Simulation summary

Task: estimate the PBEsol+DMFT result for TaCoNiAl [F-43m].
Answer: largest lasting moment of a d shell in the paramagnet 0.360 μB and largest instantaneous moment of a d shell 1.438 μB

Q: What does PBEsol+DMFT give for Ni₂ScAsO₆ [R3, No. 146]?
A: The largest lasting moment of a d shell in the paramagnet is 1.869 μB and the largest instantaneous moment of a d shell is 1.912 μB.

Task: estimate the PBEsol+DMFT result for Sc2MnGe2 [P4/mbm] (remark: not the ground state).
Answer: largest lasting moment of a d shell in the paramagnet 3.201 μB and largest instantaneous moment of a d shell 3.421 μB

Task: estimate the PBEsol+DMFT result for Ag_Mn in MnCaSrSe₃ [Cmcm, No. 63] (1 of 6 replaced) (remark: not the ground state).
Answer: largest lasting moment of a d shell in the paramagnet 4.701 μB and largest instantaneous moment of a d shell 4.734 μB

Task: estimate the PBEsol+DMFT result for Nb substituting for Ti in Ti2FeCoSb2 [P-4m2] (1 in 8).
Answer: largest lasting moment of a d shell in the paramagnet 0.701 μB and largest instantaneous moment of a d shell 1.776 μB

Task: estimate the PBEsol+DMFT result for KH2NiPO5 [Pmn21].
Answer: largest lasting moment of a d shell in the paramagnet 1.890 μB and largest instantaneous moment of a d shell 1.918 μB

Q: What does PBEsol+DMFT give for RhO2 [Pa-3]?
A: The largest lasting moment of a d shell in the paramagnet is 0.218 μB, the largest instantaneous moment of a d shell is 1.361 μB and the mass enhancement of the quasiparticles is 1.196.

Q: What does PBEsol+DMFT give for Cl_Te (site 3 of 4) in VMo₂WTe₈ [Pmm2, No. 25] (1 of 16 replaced)?
A: The largest lasting moment of a d shell in the paramagnet is 0.572 μB and the largest instantaneous moment of a d shell is 2.053 μB.

Task: estimate the PBEsol+DMFT result for a (101̄1)-oriented surface of nickel [R3̄m, No. 166] (10.5 Å thick).
Answer: largest lasting moment of a d shell in the paramagnet 0.641 μB, largest instantaneous moment of a d shell 1.042 μB and mass enhancement of the quasiparticles 2.703

Q: What does PBEsol+DMFT give for BaNiO3 [P63mc]?
A: The largest lasting moment of a d shell in the paramagnet is 0.000 μB and the largest instantaneous moment of a d shell is 1.181 μB.

Task: estimate the PBEsol+DMFT result for Si_Ge in V₆GeSb [Pm3̄, No. 200] (1 of 4 replaced).
Answer: largest lasting moment of a d shell in the paramagnet 0.257 μB and largest instantaneous moment of a d shell 1.900 μB

Task: estimate the PBEsol+DMFT result for Pd₂PtTi [P4/mmm, No. 123].
Answer: largest lasting moment of a d shell in the paramagnet 0.123 μB, largest instantaneous moment of a d shell 1.581 μB and mass enhancement of the quasiparticles 1.169

Task: estimate the PBEsol+DMFT result for Cl_P (next to 6 Cr and 3 Nb) in CrNbP [P31m, No. 157] (1 of 9 replaced).
Answer: largest lasting moment of a d shell in the paramagnet 1.223 μB and largest instantaneous moment of a d shell 2.345 μB

Task: estimate the PBEsol+DMFT result for Ru_Os (site 2 of 2) in osmium disilicide [Cmce, No. 64] (1 of 8 replaced).
Answer: largest lasting moment of a d shell in the paramagnet 0.000 μB and largest instantaneous moment of a d shell 1.339 μB

Q: What does PBEsol+DMFT give for Ge_Tl in CoTlF₆ [R3̄, No. 148] (1 of 4 replaced)?
A: The largest lasting moment of a d shell in the paramagnet is 3.838 μB and the largest instantaneous moment of a d shell is 3.858 μB.

Q: What does PBEsol+DMFT give for S_Cl (1-fold site) in Hg₂PdRb₂Cl₈ [C2/m, No. 12] (1 of 16 replaced)?
A: The largest lasting moment of a d shell in the paramagnet is 0.340 μB and the largest instantaneous moment of a d shell is 0.984 μB.

Task: estimate the PBEsol+DMFT result for neutral Co_Zn (next to 8 Ti and 6 Zn) in Zn₃CoTi₄ [P4/mmm, No. 123] (simulation box of 32 atoms).
Answer: largest lasting moment of a d shell in the paramagnet 0.799 μB and largest instantaneous moment of a d shell 1.736 μB

Task: estimate the PBEsol+DMFT result for Pd3NiSb8 [R-3].
Answer: largest lasting moment of a d shell in the paramagnet 0.028 μB, largest instantaneous moment of a d shell 0.999 μB and mass enhancement of the quasiparticles 1.025

Q: What does PBEsol+DMFT give for Sr_Ba in Nb₄BaO₆ [P4/mmm, No. 123] (1 of 4 replaced)?
A: The largest lasting moment of a d shell in the paramagnet is 0.134 μB and the largest instantaneous moment of a d shell is 1.544 μB.

Task: estimate the PBEsol+DMFT result for neutral Va_Se in Bi₂MnSe₄ [I4₁/amd, No. 141] (simulation box of 28 atoms).
Answer: largest lasting moment of a d shell in the paramagnet 4.765 μB and largest instantaneous moment of a d shell 4.791 μB

Task: estimate the PBEsol+DMFT result for Ca2MnV2O8 [C2/m].
Answer: largest lasting moment of a d shell in the paramagnet 2.927 μB and largest instantaneous moment of a d shell 3.106 μB

Q: What does PBEsol+DMFT give for Fe₆SiGe₂ [P31m, No. 157]?
A: The largest lasting moment of a d shell in the paramagnet is 1.857 μB and the largest instantaneous moment of a d shell is 2.323 μB.

Q: What does PBEsol+DMFT give for CoPt2Ni9 [P-3m1]?
A: The largest lasting moment of a d shell in the paramagnet is 1.707 μB and the largest instantaneous moment of a d shell is 1.920 μB.

Q: What does PBEsol+DMFT give for Ni₂SrBaO₆ [P6̄m2, No. 187]?
A: The largest lasting moment of a d shell in the paramagnet is 0.000 μB and the largest instantaneous moment of a d shell is 1.176 μB.